Simulation summary

CuRh5Al9 (R3, rhombohedral) was studied in PET-OMat-S (machine-learned potential), where its heat of formation equals -0.76 eV per atom.
Zr4InGeN2 (P-6m2, hexagonal) was studied in DFT (PBEsol) (remark: without LO-TO splitting), where its top zone-centre optical mode equals 532 cm⁻¹.
V_O (q = 0) (next to 1 Al, 1 Cu and 2 Ga) in Cu2GaAlO4 (Pmma, orthorhombic) (periodic cell with 32 atoms) was studied in DFT (r2SCAN), where its mean outward displacement of first-shell atoms from the defect site equals -0.119 Å and its max. displacement of host atoms equals 0.362 Å.
Within SevenNet-l3i5 (machine-learned potential), the (100) surface of LaIrSbO (P4/nmm) (8.4 Å film) is found to have a surface energy σ of 0.70 J m⁻².